We ran r2SCAN+U on PbMnO3 [P63mc] and found that its net moment is 0.00 μB/atom.

When V4W5S [Cmcm] is calculated with GGA-PBEsol, the density is 13.46 g/cm³, the energy above competing phases is 27 meV/atom and the states at Fermi level is 0.47 per eV per atom.

We ran r²SCAN on the Hf3Pt3GaSn2(132) surface [Imm2] and found that its surface energy is 1.82 J/m2.

We ran r²SCAN on K3LiMgNiAs2S2 [P2221] and found that its energy of formation is -1.01 eV/atom.

When Zn2In3Sn2N7 [P3] is calculated with r2SCAN+rVV10, the calculated band gap is 0.00 eV.

When Mg2In12Sn10PTe23 [Imm2] is calculated with r2SCAN+rVV10, the bulk modulus is 47 GPa.

When interstitial He in Y2HfN3 [Immm] is calculated with r²SCAN, the binding energy of one added He atom is -2.88 eV, the volume that one added He atom takes up is 5.1 Å³ and the change of the cell's net moment with one He atom added is 0.00 μB.

When Ba2Sr2O(O2)3 [Pmma] is calculated with HSE, the calculated least direct gap is 4.63 eV.

When the NiRhAl2(102) surface [P4/mmm] (sites: 1) is calculated with RPA, on RPBE's structures, the adsorption energy of H in the RPA is -0.42 eV.

We ran PBE0 on CaMgW2O8 [P-4n2] and found that its calculated band gap is 7.19 eV.

We ran r2SCAN+rVV10 on the Li3B2N2(001) surface [Immm] and found that its work function is 3.04 eV.

When a H interstitial defect (H_i) in KGa3O5 [Pna2_1] is calculated with r2SCAN, against HSE06's band edges, the defect's donor level, below the conduction-band bottom is 0.14 eV, the defect's acceptor level, above the valence-band top is 3.93 eV, the defect's deepest level, from the nearer band edge is 0.14 eV and the formation energy of interstitial H⁺ at the valence-band top, from H2 gas is -2.57 eV.

When Ti5Ru2O2 [I4/mmm] is calculated with r²SCAN, the density is 6.97 g/cm³, the cohesive energy is 6.26 eV/atom and the states at Fermi level is 0.217 per eV per atom.

We ran HSE on Ba3Ga3Ge2TaO14 [P321] and found that its calculated least direct gap is 5.36 eV.

We ran r2SCAN+rVV10 on the Sr3AlN3(0001) surface [P6_3/m] and found that its surface energy is 0.72 J/m2.

When HgBe2Te3 [Imm2] is calculated with HSE, the calculated band gap is 1.90 eV.

We ran HSE on Gd16MnSi7O40 [P1] and found that its calculated band gap is 2.89 eV.

We ran HSE on MgSc2O4 [Fd-3m] and found that its calculated band gap is 5.72 eV.

We ran r2SCAN+rVV10 on Al2SnS4 [P4_32_12] and found that its flatness of the equilibrium shape is 1, its sphericity of the equilibrium shape is 0.82 and its formation energy of a 5 nm particle is -0.930 eV per atom.

We ran HSE on Li3Ba3Lu2ScO9 [C222_1] and found that its calculated band gap is 4.37 eV.

We ran r2SCAN+rVV10 on the ordered Sn0.5Si0.5Se2(101) surface [I-4] and found that its surface energy is 0.53 J/m2.

When Ni7CuSi4 [P-62m] is calculated with r²SCAN, the density is 7.49 g/cm³, the cohesive energy is 5.07 eV/atom and the states at Fermi level is 0.302 per eV per atom.

When CaCo2Si2 [Pnma] is calculated with r²SCAN, the density is 4.53 g/cm³, the energy above competing phases is 238 meV/atom, the cohesive energy is 4.48 eV/atom and the states at Fermi level is 0.65 per eV per atom.

We ran r²SCAN on ScTaGe [P4/nmm] and found that its net moment is 0.19 μB/atom.

We ran HSE06, as a correction to r2SCAN+rVV10 on the (100) surface of TlGaO2(OH)2 [Pnma] and found that its ionisation energy by HSE06 is 8.21 eV and its electron affinity by HSE06 at the most stable face is 5.68 eV.

When the (100) surface of TiCr2 [Fd-3m] (no spin) is calculated with r²SCAN, the work function is 4.00 eV.

When the α-silicon nitride(10-11) surface is calculated with r²SCAN (remark: may be polar), the surface energy is 3.01 J/m2. Experiment gives Si3N4 (phase not stated) a mean surface energy of 1.8 J/m² (powder, clean, not oxidised).

When Sc2Te3 (scandium(III) telluride) [Fddd] is calculated with an optimally tuned hybrid (PBE-based), the tuned share of exact exchange at short range is 34.0 % and the spread of the Wannier function that it's tuned on is 3.30 Å².

We ran r2SCAN, against HSE06's band edges on Na on Ba's site in Ba3PtZrSe4S2 [Cc] and found that its defect's donor level, below the conduction-band bottom is 1.99 eV, its defect's acceptor level, above the valence-band top is 0.37 eV, its defect's deepest level, from the nearer band edge is 0.37 eV, its peak of the defect's emission is 1.45 eV and its defect's classical barrier to capture is 1.21 eV.

When LiZr2N3 [P-3m1] is calculated with r²SCAN, the density is 5.39 g/cm³, the energy above competing phases is 47 meV/atom and the cohesive energy is 6.20 eV/atom.

When Mg2Zr3N5 [I4/mmm] is calculated with GGA-PBEsol, the net moment is 0.00 μB/atom.

When Sc3Hf2Pt2Cu3Sn5 [C2] is calculated with r²SCAN, the bulk modulus is 113 GPa.